Computed values

At the GGA-PBEsol level, the band of the Hf-O stretch of O bonded to Hf and Ta (one mode per cell) at the reacting site after the step Ta-O-H* + HfCl4 → Ta-O-HfCl3* + HCl (earlier: TaCl5 binds at O-H and loses Cl as HCl, then H2O replaces the grafted group's Cl with OH, releasing HCl (four times)) on low-cristobalite SiO2(101) (single-silanol coverage: 4.9 nm⁻²) (cell area 1.6 nm²) (remark: such values missed their lab check in r2SCAN+rVV10; the product may have lower forms) shows a harmonic wavenumber of 616 cm-1.

According to DD-PBE0 on HSE06 geometries, Sn-site Cu in tetragonal rutile stannic oxide (charge 0, spin 3/2, about C2v symmetry, nucleus: Sn with 6 O at 2.05 to 2.08 Å, 3.69 Å from the atom with the most spin, mean of 4 alike) (remark: the ground state is unsure; the isotropic part lacks core polarization) has an isotropic ¹¹⁹Sn hyperfine coupling a of 16.5 MHz and an axial ¹¹⁹Sn hyperfine coupling b (A∥ = a + 2b) of -1.63 MHz.

According to transition-state theory on HSE06-D3(BJ)//r²SCAN+rVV10, the reaction N-H* + N-Mg(C5H5)* → (N)2Mg* + CpH (later ligand exchange; following N-H* + MgCp2 → N-Mg(C5H5)* + CpH; the grafted Mg is bonded to one N and two NH2 of the surface) on β-Si3N4(0001) with NH2 at 6.0 × 10¹⁴ cm⁻² and NH at 6.0 × 10¹⁴ cm⁻² (1.50 nm² supercell) (remark: r2SCAN+rVV10 missed its lab check on barriers; the products lie above the transition state) has a log10 of the rate constant of crossing the barrier in s⁻¹ (100 °C) of -7.5, a log10 of the rate constant of crossing the barrier in s⁻¹ (200 °C) of -3.1, a log10 of the rate constant of crossing the barrier in s⁻¹ (300 °C) of -0.3 and a log10 of the rate constant of crossing the barrier in s⁻¹ (400 °C) of 1.7.

According to LC-ωPBE-D3(BJ)/SMD//B3LYP-D4, the wet-etch step in which aqueous H2PO4⁻ breaks the Hf-O bond of the HfO2 cluster model Hf(OH)3-OHf(OH)3 (3 extra explicit H2O, [etchant] = 1 M, incoming ligand coordinates to the metal first) (remark: this method missed its lab check; includes the metal's uptake of water; the metal may hold too few waters; forms with a further bridge, which can be much lower, were left out) has a Gibbs energy of the reactant complex relative to the separated reactants (25 °C) of -97.1 kJ/mol, a Gibbs energy of the first transition state relative to the separated reactants (Hf-O forms, 25 °C) of -89.9 kJ/mol, a Gibbs energy of the intermediate relative to the separated reactants (with the bond whole and a new group other than water on the metal, 25 °C) of -146.7 kJ/mol, a Gibbs energy of the second transition state relative to the separated reactants (Hf-O breaks and H transfer, 25 °C) of -103.6 kJ/mol and a Gibbs energy of the product complex relative to the separated reactants (25 °C) of -115.8 kJ/mol.

According to ωB97X-D3(BJ), the gas-phase reaction MoCl5 + cyclo[OSiH2OSiH2OSiH2OSiH2] → Mo(OSiH2OSiH2OSiH2OSiH2Cl)Cl4 (second reactant: a molecular model of a siloxane ring of four Si; surface modeled: silica) (remark: the new group bends back onto the metal, which a surface may not allow) has a reaction entropy at 298 K and 1 bar of -202.8 J/(mol K) and a zero-point contribution to the reaction enthalpy of 5.7 kJ/mol.

According to HSE06, the complex formed by O-site C and Al-site Y in sapphire (aluminium oxide) (charge -1, spin 1/2, about C1 symmetry, nucleus: Al with 5 O at 1.88 to 2.07 Å and 1 C at 1.89 Å, 1.89 Å from the atom with the most spin) has a quadrupole coupling eQVzz/h of ²⁷Al of -16.7 MHz, a field-gradient asymmetry η of 0.19, a net spin on the atom (in its Voronoi cell) of 0.009 electrons, a net s spin on the atom (in its PAW sphere) of -0.005 electrons, a net p spin on the atom (in its PAW sphere) of -0.002 electrons and a net d spin on the atom (in its PAW sphere) of 0.005 electrons.

At the ωB97M-V//ωB97X-D3(BJ) level, the gas-phase dissociation Ni(CO)2(NCMe) → Ni(CO)(NCMe) + CO (NCMe: acetonitrile) (remark: not checked against measurements) shows a bond dissociation energy at 0 K of 1.11 eV.

According to LAK on r²SCAN geometries, the F-43m BAs host with sulfur incorporated at 1.56% of the arsenic lattice positions (5.7×10²⁰ cm⁻³) (periodic dopants in charge state q = 0, undoped lattice parameters from r2SCAN, w/o SOC) (remark: the same calculation in HSE06 missed its lab check) has a Fermi level above the valence band edge of 1.850 eV, an optical effective mass of the electrons of 0.360 m_e and a unscreened plasma energy of 1.48 eV.

According to HSE06//r²SCAN+rVV10, the reaction H(surface) + 1/2 Br2(g) → Br(surface) + 1/2 H2(g) on 4H-SiC(000-1) with each top C singly capped by H, 3.1 H per nm² of which are replaced by Br (0.98 nm² surface cell) (remark: r2SCAN+rVV10 missed its lab check on metals; on the hexagonally stacked one of this polytype's two terraces) has a mean reaction energy (from zero up to this coverage) of 0.27 eV.

At the GGA-PBEsol level, the band of the bend of OH bonded to Ga (the higher in wavenumber of 2 such; one mode per cell) at the reacting site before the step O-H* + MoO2Cl2 → O-MoO2Cl* + HCl on a-InGaZnO4 surface at a coverage of 6.9 OH/nm² (cell area 1.2 nm²) (remark: not checked against measurements; one small patch, and a learned potential made the glass; rough, from few k-points) shows an infrared intensity (per cell, summed over both in-plane directions) of 94 km/mol.

According to HSE06 on r²SCAN geometries, an O atom (bonded to 4 In; 3.38 Å from the defect) at an O vacancy holding two H (charge +2; as one H on metal and a hydroxyl; the missing O was bonded to 4 In; nearest metals In at 2.1 Å, In at 2.1 Å, In at 2.4 Å, In at 2.6 Å and In at 3.5 Å) in amorphous In2O3 (remark: such values missed their lab check; a learned potential made the glass) has a quadrupole coupling C_Q of ¹⁷O of -2.56 MHz.

According to rev-vdW-DF2, the reaction Ru(cymene)(chd)* → Ru(cyclo[C(C(CH3)2)CHCHC(CH3)CHCH])(chd)* + H* on Ru(0001) precovered with 5.0 O per nm² (1.59 nm² cell, chd: 1,3-cyclohexadiene, cymene: p-cymene) (remark: this method missed its lab check on clean surfaces' barriers; any barrier to entering the layer is left out) has an energy of the transition state relative to the gas-phase reactant of -0.99 eV.